Calculated properties

formula, space group, theory, average volume per atom [Å^3/atom]
SnGe2O6, C222, DFT (PBE), 18.8